Simulation summary

| Crystal | Space group | System | Functional | Remark | Result | experiment |
|---|---|---|---|---|---|---|
| orthorhombic Zn2PtNiSr | Cmcm | - | PBEsol | - | bulk modulus 94 GPa | - |
| triclinic ZnAg2GeTe2Se2 | P1 | - | PET-MAD-S 1.6 (machine-learned potential) | - | shear modulus (Hill average) 15.22 GPa; Young's modulus (Hill average) 41.16 GPa; Poisson's ratio (Hill average) 0.352; longitudinal speed of sound in a polycrystal 3.401 km/s; transverse speed of sound in a polycrystal 1.624 km/s; elastic Debye temperature 180.0 K | - |
| monoclinic AuAgBaF6 | C2 | - | PBEsol | - | lowest optical phonon at the zone centre (negative if imaginary) 48.86 cm⁻¹ | - |
| orthorhombic Mg3Zr2Ge | Pmm2 | - | PBEsol | - | volume 20.1 Å³ per atom | - |
| 1T-PtSe2 | P-3m1 | +0.5% uniaxial strain along [11-20] | r2SCAN+D3(BJ) | - | lattice constant a 3.731 Å; lattice constant c 5.202 Å; density 9.318 g/cm³; mean distance to the nearest neighbour 2.512 Å; shortest distance from Pt to its first shell of neighbours 2.512 Å; longest distance from Pt to its first shell of neighbours 2.516 Å | unstrained PtSe2 (Cd(OH)2 type, P-3m1): a = 3.728, c = 5.081 Å (293 K, X-ray powder diffraction); unstrained PtSe2 (P-3m1): density = 9.53 g/cm³ |
| delafossite AlAgO2 | R-3m | - | PBEsol on HSE06 bands + spin-orbit coupling | - | electron mobility at 300 K (mean over directions) 102.7 cm²/(V s); electron mobility at 300 K (in the basal plane) 61.37 cm²/(V s); electron mobility at 300 K (along c) 185.4 cm²/(V s) | - |
| La4Ni4As2SbP | Imm2 | - | HSE06 | - | calculated band gap 0.00 eV | - |
| cubic Rb2PoCl6 | Fm-3m | - | LDA | - | volume 27.6 Å³ per atom | - |
| hexagonal Rh | P63/mmc | - | LDA+SOC | - | mean Fermi velocity 4.258 10⁵ m/s | - |
| trigonal GaIn5As6 | P31m | - | r2SCANh | - | calculated band gap 0.58 eV | - |
| orthorhombic NiRhIrZr | Pmmm | - | r2SCAN | - | electron-phonon coupling constant λ 0.352; electrons' mean free path at 300 K 6.682 nm | - |
| CaMgSi2P4 | I-4 | - | HSE12 | - | calculated band gap 2.18 eV | - |
| BaMg2AuZn | I4mm | - | HSE06 | - | calculated band gap 0.00 eV | - |
| Hf2MoSiC4 | P3m1 | +2.25% uniaxial strain along [1-100] | r2SCAN | - | mean transverse strain -0.637 % | - |
| tetragonal ZnLi2Ba3 | P4/mmm | - | AM05 | - | volume 35.8 Å³ per atom | - |
| trigonal Al2InScO6 | P-3m1 | P = 4 GPa | r2SCAN | without LO-TO splitting | highest zone-center phonon frequency 820 cm⁻¹ | - |
| CdSiN2 | I-42d | - | LDA (VWN) | - | calculated band gap 1.78 eV | - |
| infinite-layer NiLaO2 | - | -3% equibiaxial strain in (100), other strain components zero | MN15-L | - | density of states within about 0.2 eV of the Fermi level 0.151 states/eV per atom; mean Fermi velocity 5.606 10⁵ m/s; spin polarisation near the Fermi level -31.28 %; largest spin moment on one atom 1.041 μB | - |
| YTaO4 | I41/amd | - | PET-MAD-S 1.6+D3(BJ) (machine-learned potential) | - | bulk modulus 138 GPa | - |
| cubic Ni4PdMo | F-43m | - | HSE06 | - | density of states within about 0.2 eV of the Fermi level 0.535 states/eV per atom | - |
| rhombohedral CdNi2Sr | R-3m | - | TM | - | calculated band gap 0.00 eV | - |
| In8SnPb | C2/m | -2.4% biaxial strain in the (010) plane | HSE12s | - | volume 27.0 Å³ per atom | - |
| Na3Mg2BiO6 | C2/m | - | HSE06 | without LO-TO splitting | highest zone-center phonon frequency 589 cm⁻¹ | - |
| trigonal Lu2LaNO2 | P-3m1 | - | MACE-MPA-0 (machine-learned potential) | - | shear modulus (Hill average) 91.26 GPa; Young's modulus (Hill average) 227.4 GPa; elastic constant C11 278.5 GPa; elastic constant C12 79.95 GPa; elastic constant C13 93.91 GPa; elastic constant C33 251.4 GPa | - |
| InAl4As2Sb3 | Cm | +2% uniaxial strain along [010], other dimensions held | optB88-vdW | - | calculated smallest direct gap 0.888 eV | - |
| monoclinic Sn2Cd3Te5 | C2/m | - | LDA | - | formation energy -0.26 eV per atom | - |
| monoclinic TiSiO4 | P2/c | - | M05 | - | calculated band gap 4.73 eV | - |
| triclinic CaB2SiS6 | P1 | - | PBEsol | - | elastic Debye temperature 404.8 K | - |
| monoclinic PbSn4SeTe4 | Cm | - | r2SCAN | - | volume 32.4 Å³ per atom | - |
| tetragonal Al2Ru3Si | P4/mmm | - | HSE06 | - | bulk modulus 247 GPa | - |
| orthorhombic ScPO4 | Cmmm | - | r2SCAN | - | formation energy -2.63 eV per atom | - |
| cubic SnTiBa2O6 | Fm-3m | - | AM05 | - | highest zone-centre vibration of the computed cell 750.4 cm⁻¹ | - |